Computed values

a C vacancy near the interface of SiO2 on the polar faces of 4H-SiC, 1.3 Å into the 4H-SiC from interface 1, the Si face, (0001), of 4H-SiC against SiO2, at a site bonded to 4 Si by HISS (remark: one site in one model; shallow levels aren't counted; the defect moves or rebonds away from this site; includes a wider rearrangement of the stack) → stable charge state q at E_F = E_V (4H-SiC) 2 e, defect charge state with the Fermi level at the conduction band edge of 4H-SiC -2 e